With DFT-r2SCAN, we obtain for a vanadium atom occupying a Zr lattice site in zirconium disilicide (space group Cmcm) a net Bader charge of vanadium of 0.99 e, a magnetic moment on the V atom of 0.93 μ_B, a relaxation volume of -9.0 Å³ and a d_min(V-Si) of 2.66 Å.
Calculations on V on Ti's site in Ti2CN (space group I41/amd) (an ordered alloy) with DFT-r2SCAN yield a net Bader charge of vanadium of 1.61 e, a magnetic moment on the V atom of 0.83 μ_B, a relaxation volume of -1.7 Å³, a d_min(V-C) of 2.05 Å and a d_min(V-N) of 2.13 Å.
With DFT-r2SCAN, we obtain for an V atom dissolved interstitially in amorphous MoN (relaxed from the largest voids, mean over sites) (remark: a learned potential made the glass) a Bader partial charge of vanadium at the transition state of the lowest-activation-energy hop of 1.47 e, a Bader atomic volume of V at the saddle point of the lowest-barrier jump of 9.2 Å³, a magnetic moment of V at the saddle point of the lowest-barrier hop of 0.5 μ_B and a nearest-neighbour distance of V at the saddle point of the lowest-barrier hop of 1.89 Å.
Calculations on the vanadium interstitial in titanium(III) nitride (space group Fm-3m) with DFT-r2SCAN yield a net Bader charge of vanadium of 0.94 e, a magnetic moment on the V atom of 0 μ_B, a relaxation volume of 19.4 Å³, a d_min(V-N) of 1.88 Å and a d_min(V-Ti) of 1.94 Å.
With DFT-r2SCAN, we obtain for vanadium diffusion via vacancies in hafnium(III) nitride (space group Fm-3m) (on Hf's site, paired with a vacancy of Hf) a net Bader charge of the V atom in the transition state of 1.18 e, a magnetic moment of V at the transition state of 1.24 μ_B, a defect relaxation volume in the saddle-point configuration of 1.4 Å³, a d_min(V-N) at the TS of 2.06 Å and a d_min(V-Hf) at the TS of 2.61 Å.
Calculations on a vanadium atom occupying a Si lattice site in moly disilicide (space group I4/mmm) with DFT-r2SCAN yield a net Bader charge of vanadium of 0.94 e, a magnetic moment on the V atom of 0 μ_B, a relaxation volume of 3.0 Å³, a d_min(V-Si) of 2.58 Å and a d_min(V-Mo) of 2.60 Å.